When the (100) surface of tetragonal Ga$_3$RhCa (I4mm) (10.5 Å thick film) is calculated with r²SCAN+rVV10, the WF is 3.96 eV.
When Al-site Ge (Ge$_{Al}$) (site 2 of 3) in orthorhombic Al$_6$Fe (Cmcm) (sublattice concentration 1/24) is calculated with DFT-HSE06, the electronic density of states near the Fermi level (within about 0.4 eV) is 0.247 states/eV per atom.